Q: What does DFT (r2SCAN) give for an O atom (bonded to 3 In and 1 Ga; 2.93 Å from the defect) at an O vacancy holding one H (charge +1; as H on metal; the missing O was bonded to 3 In and 1 Zn; nearest metals In at 2.0 Å, In at 2.2 Å, Zn at 2.3 Å, In at 2.4 Å and Zn at 3.2 Å) in amorphous oxide with a metal composition of In:Ga:Zn = 4:1:1 (remark: such values missed their lab check; a learned potential made the glass)?
A: The ¹⁷O QCC (C_Q) is -3.05 MHz and the asymmetry parameter η of the electric field gradient tensor is 0.57.

Task: estimate the HSE06-D3(BJ)//r2SCAN+rVV10 result for the etch step (*Ge)(*GeH)(*Si)Si(OH) + H2O(g) → (*Ge)(*Si)Si(OH)2 + *GeH2 (H2O breaking the Si-Ge dimer bond) on (100)-oriented Si$_{0.5}$Ge$_{0.5}$ with a 2×1 surface whose dimer atoms each carry one H (initial coordination shell of Si: O at 1.66 Å, Si at 2.36 Å, two Ge at 2.40 and 2.46 Å, rupture of the 2.46 Å bond, supercell area 1.22 nm²) (remark: its k-points omit Γ, so the gap may be too wide; one random arrangement of the alloy).
Answer: calculated E$_g$ of the thin slab before reaction, surface states included 2.02 eV, energy of the highest occupied state of the initial slab, referenced to vacuum -5.13 eV, pre-reaction lowest unoccupied energy level of the slab with respect to vacuum -3.11 eV, calculated band gap of the thin slab at the transition state, including surface states 2.01 eV and calculated band gap of the thin slab with adsorbed products, including surface states 2.11 eV

Task: estimate the r2SCAN + Landauer transport result for Mn at the symmetric (10-12)[1-210] tilt GB in Ru (hcp) (substituted for Ru, areal solute concentration 2.92 atoms/nm²) (remark: this method missed its lab check on pure metals' clean boundaries; what a magnetic solute adds depends strongly on the functional; the functionals differ on the solute's moment; may not be converged).
Answer: AR_↑ 1.07 fΩ m² and spin-down areal resistance 1.10 fΩ m²

Task: estimate the transition-state theory on RPBE//r2SCAN+rVV10 result for the reaction SnH4(g) → SnH3* + H* (dissociative adsorption; SnH3 goes to the Si adatom and H to the Si rest atom) at an adatom and the nearest rest atom (bare Si and bare Si) on clean Si(111)-(2×2) adatom reconstruction (periodic surface cell, 1.54 nm²) (remark: r2SCAN+rVV10 missed its lab check on barriers; a barrierless path may exist; a lower path may exist).
Answer: log10(rate/s⁻¹) per free site from the gas at 1 Torr, 400 °C 0.7, log10(rate/s⁻¹) per free site from the gas at 1 Torr, 600 °C 1.1, log10(rate/s⁻¹) per free site from the gas at 1 Torr, 800 °C 1.4 and log10(rate/s⁻¹) per free site from the gas at 1 Torr, 1000 °C 1.7

Task: estimate the PBE0-D3(BJ)//ωB97X-D3(BJ) result for the gas-phase dissociative electron attachment e⁻ + WCp(CO)2(NO) → W(CO)2(NO) + Cp⁻ (remark: not checked against measurements).
Answer: 0 K thermochemical threshold energy 3.89 eV

Q: What does PBE0-D3(BJ)//ωB97X-D3(BJ) give for the gas-phase dissociation TaPhF4 → TaF4 + Ph (remark: not checked against measurements)?
A: The bond dissociation energy (BDE) at 0 K is 3.44 eV.

Task: estimate the ωB97M-V with measured sublimation enthalpies and rev-vdW-DF2's formation energy of the solid result for the reaction NbCp(CO)4(g) + Si2H6(g) → NbSi2(s) + 5/3 CH3CCH(g) + 4 CO(g) + 13/6 H2(g) (remark: this method missed its lab check).
Answer: Δ$_r$H(298 K) 1.61 eV

Task: estimate the CCSD(T)//ωB97X-D3(BJ) result for the gas-phase bond fission of POCl$_2$ yielding PCl$_2$ + O (remark: not checked against measurements).
Answer: bond dissociation energy (BDE) at 0 K 4.80 eV

Task: estimate the transition-state theory on rev-vdW-DF2//r2SCAN+rVV10 (no better than guessing on published processes) result for the initial uptake of AlCl3 after the inhibitor (dimethylamino)trimethylsilane (100 Pa; a layer with a one-molecule gap in each cell wherever it stays) on clean (111) surface of copper in comparison with amorphous SiO$_2$ bearing 4.1 OH per square nanometer (precursor partial pressure 10 Pa) (remark: this method missed its lab check on sticking probabilities; first steps on ideal surfaces, not a film's selectivity; one patch of a glass that a learned potential made; the limits are for a further step that takes 1 s or no time; the reference surface relaxed to a lower form; the slab has a lower form; this approach missed its lab check on selectivity; uptake on Cu(111) may be too high; uptake on SiO2 may be too high).
Answer: log10 uptake-rate ratio, Cu(111) over SiO$_2$, at 150 °C (lower bound) -3.7, log10 uptake-rate ratio, Cu(111) over SiO$_2$, at 250 °C (lower bound) -6.0, upper limit of the log10 uptake-rate ratio Cu(111)/SiO$_2$ at 150 °C 0.0 and upper limit of the log10 uptake-rate ratio Cu(111)/SiO$_2$ at 250 °C 0.0

Task: estimate the transition-state theory on rev-vdW-DF2//r2SCAN+rVV10 result for tetrakis(dimethylamido)hafnium adsorbed on a full inhibitor layer of bis(dimethylamino)dimethylsilane (bound by SiMe2(NMe2)2 → SiC4H12N* + C2H6N*; 1.3 per nm²) on bare W(110) (1.48 nm² cell, gas at 10 Pa) (remark: not checked against measurements; with estimated vibrations).
Answer: log10 θ$_{eq}$ of the intact molecule at 250 °C, neglecting reactions -9.9

Task: estimate the LAK on r2SCAN geometries result for an In atom (bonded to 5 O; 2.71 Å from the defect) at an O vacancy holding one H (charge -1; as H on metal; the missing O was bonded to 3 In and 1 Ga; nearest metals Ga at 1.9 Å, In at 2.6 Å, In at 2.7 Å, In at 3.1 Å and Ga at 3.2 Å) in low-density a-InGaZnO$_4$ model with ρ = 5.53 g·cm⁻³ (remark: such values missed their lab check, which had only other elements; a learned potential made the glass; metals trap two of the electrons, and in HSE06 such forms are almost never as stable as charge +1; includes a lasting rearrangement of the glass).
Answer: ¹¹⁵In C_Q -260 MHz

Q: What does transition-state theory on r2SCAN+rVV10 (no better than guessing on published processes) give for the initial uptake of MoCl5 after the inhibitor 3-hexyne (100 Pa; a layer with a one-molecule gap in each cell wherever it stays) on amorphous MoO$_3$ slab model of molybdenum native oxide with 4.1 OH/nm² compared to an amorphous SiO$_2$ slab with 4.1 OH/nm² (precursor partial pressure 10 Pa) (remark: this method missed its lab check on sticking probabilities; first steps on ideal surfaces, not a film's selectivity; one patch of a glass that a learned potential made; the slab has a lower form; this approach missed its lab check on selectivity; uptake on SiO2 may be too low; uptake on oxidised Mo is rough)?
A: The base-10 logarithm of the oxidized-Mo-to-SiO$_2$ uptake rate ratio at 250 °C is 0.0 and the base-10 logarithm of the oxidized-Mo-to-SiO$_2$ uptake rate ratio at 400 °C is 0.1.